[r2SCAN+rVV10] Rb1 Sc1 Te2 (space group P63/mmc): bulk modulus = 34 GPa
[r²SCAN] Ga3 Ru4 Ti1 (space group I4/mmm): bulk modulus = 230 GPa
[r²SCAN] MS2-lithium monoboride: bulk modulus = 36 GPa
[r2SCAN+U] Gd3Cu2Al3O12 (space group Ia-3d): bulk modulus = 171 GPa
[r2SCAN+rVV10] Cd3 Li2 P4 Sn1 (space group I-42m): bulk modulus = 63 GPa
[r²SCAN] Si4N5 (space group C2/m): bulk modulus = 199 GPa
[r²SCAN] Ba7 La1 O24 W4 Zn4 (space group P-43m): bulk modulus = 143 GPa
[r²SCAN] KAg2SbO4 (space group P4122): bulk modulus = 82 GPa
[r2SCAN+rVV10] Ta2 Te1 W1 (space group P4/nmm): bulk modulus = 95 GPa
[r²SCAN] Al1 B1 Mn2 (space group P63/mmc): bulk modulus = 107 GPa
[r²SCAN] neptunium diboride (NpB2) (space group P6/mmm): bulk modulus = 160 GPa
[r2SCAN+U] Mg5 Mn1 O6 (space group C2/m): bulk modulus = 165 GPa